Calculated properties

We ran DFT-r2SCAN on Pb at the Ti position in rhombohedral BaTiO3 and found that its d_min(Pb–O), q = 0 is 2.11 angstrom, its Pb displacement from the ideal lattice site, charge state 0 is 0.11 angstrom, its d_min(Pb–O), q = -2 is 2.29 angstrom and its Pb displacement from the ideal lattice site, charge state -2 is 0.07 angstrom.